Within r2SCAN+rVV10, the (010) face of RbHg$_{2}$In$_{4}$ [Cmmm, no. 65] is found to have a γ$_{surf}$ of 0.5 J m⁻².

Within r2SCAN+rVV10, the (010) face of CuCdGaS$_{3}$ [Cm, no. 8] is found to have a γ$_{surf}$ of 0.6 J m⁻².

The (110) face of HfTe$_{4}$ [P4/mcc, no. 124] was studied in r²SCAN, where its γ$_{surf}$ equals 0.1 J m⁻².

The (103) face of CsCd$_{4}$As$_{3}$ [P4/mmm, no. 123] was studied in r²SCAN, where its γ$_{surf}$ equals 0.3 J m⁻².

Within r²SCAN, the (210) face of β′-MgAg is found to have a γ$_{surf}$ of 1.1 J m⁻².

The (113) face of MgNiIn$_{4}$ [P4/mmm, no. 123] (spin-paired calculation) was studied in r2SCAN+rVV10, where its γ$_{surf}$ equals 0.8 J m⁻².

The (001) face of Zr$_{6}$C$_{3}$O$_{2}$ [C2/m, no. 12] was studied in r²SCAN, where its γ$_{surf}$ equals 1.6 J m⁻².

Within r²SCAN, the (101) face of NaTbO$_{2}$ [I4$_{1}$/amd, no. 141] is found to have a γ$_{surf}$ of 0.9 J m⁻².

The (001) surface of PbZrO4 [I41/a] was studied in r²SCAN, where its γ$_{surf}$ equals 1.0 J m⁻².

The (010) face of ScCrC$_{2}$ [Pmmn, no. 59] was studied in r²SCAN, where its γ$_{surf}$ equals 2.6 J m⁻².

The (211) surface of Zr2Zn [I4/mmm] was studied in r²SCAN, where its γ$_{surf}$ equals 1.9 J m⁻².

Within r²SCAN, the (11$\bar{2}$4) face of RaAl(BO$_{3}$)F$_{2}$ [P$\bar{6}$2c, no. 190] is found to have a γ$_{surf}$ of 0.8 J m⁻².

Within r²SCAN, the (103) face of RhPd$_{2}$Be$_{3}$ [P4/mmm, no. 123] is found to have a γ$_{surf}$ of 2.2 J m⁻².

The (11$\bar{2}$2) face of Sc$_{3}$Zr$_{2}$Sb$_{3}$ [P6$_{3}$/mcm, no. 193] was studied in r2SCAN+rVV10, where its γ$_{surf}$ equals 1.4 J m⁻².

The (001) face of YScSe$_{3}$ [Cmcm, no. 63] was studied in r2SCAN+rVV10, where its γ$_{surf}$ equals 0.7 J m⁻².

Within r²SCAN, the (102) face of Sc$_{3}$GaS [Pnma, no. 62] is found to have a γ$_{surf}$ of 1.2 J m⁻².

Within r²SCAN, the (100) face of olivine-type Ca$_{2}$SiSe$_{4}$ is found to have a γ$_{surf}$ of 0.5 J m⁻².

Within r²SCAN, the (11$\bar{2}$1) face of ScOsGe [P$\bar{6}$2m, no. 189] is found to have a γ$_{surf}$ of 1.9 J m⁻².

Within r²SCAN, the (310) face of Nb$_{4}$Fe$_{4}$Si$_{7}$ [I4/mmm, no. 139] is found to have a γ$_{surf}$ of 2.4 J m⁻².

The (11$\bar{2}$0) face of Ba$_{3}$AsP$_{2}$ [P$\bar{6}$2m, no. 189] was studied in r2SCAN+rVV10, where its γ$_{surf}$ equals 0.7 J m⁻².

Within r²SCAN, the (3-2-12) surface of Sr6CdZr(BO3)6 [R-3] is found to have a γ$_{surf}$ of 0.8 J m⁻².

Within r²SCAN, the (010) surface of Cu2MgSiTeS3 [Cm] is found to have a γ$_{surf}$ of 0.6 J m⁻².

The (170) face of TiWB$_{3}$ [Cmcm, no. 63] was studied in r²SCAN, where its γ$_{surf}$ equals 2.8 J m⁻².

The (10$\bar{1}$1) face of TmMg$_{3}$Au$_{2}$ [P$\bar{6}$2m, no. 189] was studied in r²SCAN, where its γ$_{surf}$ equals 1.1 J m⁻².